crystal, symmetry, experiment, method, remark, LO phonon at Γ [cm⁻¹]
cubic columbium carbide, -, -, vdW-DF-cx, "the same as its TO mode, since it is a metal in this method", 539
rutile magnesium difluoride, P42/mnm, -, PBE0, the highest of several in any direction, 617
Mn3O4, I41/amd, -, HSEsol, the highest of several in any direction, 734
rock-salt cobaltous oxide, Fm-3m, "zone-centre LO phonon = 520 cm⁻¹ (rock-salt, neutron scattering)", rev-vdW-DF2, "the mean of the levels into which its lower symmetry splits it; the same as its TO mode, since it is a metal in this method", 360
tetragonal Na3PS4, P-421c, -, revPBE, the highest of several in any direction, 536
chalcopyrite copper indium disulfide, -, -, r2SCAN+D4, the highest of several in any direction, 344
BaMnO3, P63mc, -, BLYP, the highest of several in any direction, 632
zinc aluminate spinel, -, -, DFT (r2SCAN), the highest of several, 832
pyrope garnet Mg3Al2Si3O12, -, -, r2SCAN+D4, the highest of several, 1064
wurtzite cadmium monosulfide, P63mc, zone-centre LO phonon = 36.8 meV (300 K), r2SCAN+D4, the highest of several in any direction, 299
wulfenite (lead molybdenum oxide), -, -, DFT (LDA), the highest of several in any direction, 888
Ba2CuTeO6, C2/m, -, revPBE, it relaxed far from the starting structure; the highest of several in any direction, 637
zirconium tin sulfide (ZrSnS3), Pnma, -, DFT-PBE, the highest of several in any direction, 321
schafarzikite (FeSb2O4), -, -, revPBE+D3, D3 may have made this false; the highest of several in any direction, 672
wolframite-type manganese tungsten oxide, -, -, r2SCAN+D3, D3 may have made this false; the highest of several in any direction; with HSE06's ε∞, 881
bismuthinite (bismuth sulphide), Pnma, -, RPBE, it relaxed far from the starting structure; the highest of several in any direction, 296
chalcostibite CuSbS2, Pnma, -, DFT-PBEsol, the highest of several in any direction, 343
scheelite strontium tungsten oxide, -, -, revPBE+D3, the highest of several in any direction, 878
cubic caesium silver bismuth bromide, -, -, r2SCAN+rVV10, the highest of several, 183
scheelite-type BaWO4, I41/a, -, PBE+U, the highest of several in any direction, 867
NaCl-type lanthanum monosulphide, -, -, rev-vdW-DF2, "the same as its TO mode, since it is a metal in this method", 264
copper(II) metaarsenite, P42/mbc, -, revPBE, it relaxed far from the starting structure; the highest of several in any direction, 725
tetragonal silver gallium disulfide, -, -, r2SCANh, the highest of several in any direction, 397
rock-salt ytterbium(II) sulfide, Fm-3m, "zone-centre LO phonon = 276 cm⁻¹ (77 K, IR)", revPBE, "the same as its TO mode, since it is a metal in this method", 200